DFT results

We ran DD-RSH-CAM on a carbon interstitial in InP and found that its distance from the C atom to its nearest neighbour, P (charge +2) is 1.60 Å, its distance from the C atom to its nearest neighbour, P (charge +1) is 1.74 Å and its distance from the C atom to its nearest neighbour, P (charge 0) is 1.70 Å.